* Ga<sub>3</sub>AlP<sub>4</sub> [P-43m], chromium incorporated on the gallium sublattice, ordered phase of the alloy: DD-RSH-CAM (remark: this method missed its lab check on levels) zero phonon line (electron capture at charge 0) 1.56 eV, relaxation energy (electron capture at charge 0) 0.23 eV, mean phonon energy (electron capture at charge 0) 37 meV, lower bound on the Huang Rhys factor (electron capture at charge 0) 6.1, classical barrier to nonradiative capture (electron capture at charge 0) 1.97 eV, emission peak if radiative (electron capture at charge 0) 1.33 eV
* GaAl<sub>3</sub>P<sub>4</sub> [P-43m], molybdenum at an interstitial site, ordered phase of the alloy: DD-RSH-CAM (remark: a lower state may be missing; this method missed its lab check on levels) zero phonon line (hole capture at charge 0) 1.28 eV, relaxation energy (hole capture at charge 0) 0.16 eV, mean phonon energy (hole capture at charge 0) 45 meV, lower bound on the Huang Rhys factor (hole capture at charge 0) 3.7, classical barrier to nonradiative capture (hole capture at charge 0) 1.89 eV, emission peak if radiative (hole capture at charge 0) 1.12 eV
* InAl3P4 [P-43m], interstitial Ti, an ordered alloy: r²SCAN with HSE06 band edges (remark: a lower state may be missing) zero phonon line (electron capture at charge +2) 1.52 eV, relaxation energy (electron capture at charge +2) 0.15 eV, mean phonon energy (electron capture at charge +2) 41 meV, lower bound on the Huang Rhys factor (electron capture at charge +2) 3.5, classical barrier to nonradiative capture (electron capture at charge +2) 3.25 eV, emission width at 300 K (electron capture at charge +2) 0.22 eV
* zinc-blende BP [F-43m], Bi on B's site: HSE06 zero phonon line (electron capture at charge +2) 1.13 eV, relaxation energy (electron capture at charge +2) 0.10 eV, mean phonon energy (electron capture at charge +2) 63 meV, lower bound on the Huang Rhys factor (electron capture at charge +2) 1.5, classical barrier to nonradiative capture (electron capture at charge +2) 2.83 eV, emission peak if radiative (electron capture at charge +2) 1.04 eV